First-principles data

When the product complex of the gas-phase protolysis Ru(acac)3 + HI → Ru(acac)2I + Hacac (doublet; Hacac: acetylacetone (enol), acac: acetylacetonate) is calculated with ωB97X-D3(BJ), the r(Ru–O) of the scissile bond is 2.10 Å, the Mayer bond order for the ruthenium–oxygen bond that undergoes cleavage in the reaction is 0.25, the r(H–I) of the scissile bond is 4.43 Å, the Mayer bond order for the hydrogen–iodine bond that undergoes cleavage in the reaction is 0.00, the distance between the Ru and I atoms that become bonded in the reaction is 2.63 Å and the MBO(Ru–I) for the bond formed during the reaction is 1.00.
When the transition state of the gas-phase reaction Ru(C2H5)Cp(CO)2 + HOSiH2OSiH2OH → Ru(OSiH2OSiH2OH)Cp(CO)2 + C2H6 (singlet path, step 1 of 2; path: proton relay through the neighboring OH; second reactant: a molecular model of a pair of neighbouring silanols; surface modeled: silica) is calculated with ωB97X-D3(BJ), the distance between the Ru and O atoms that become bonded in the reaction is 4.14 Å, the MBO(Ru–O) for the bond formed during the reaction is 0.00, the distance between the H and C atoms that become bonded in the reaction is 1.29 Å, the MBO(H–C) for the bond formed during the reaction is 0.47, the distance between the H and O atoms that become bonded in the reaction is 1.74 Å and the MBO(H–O) for the bond formed during the reaction is 0.11.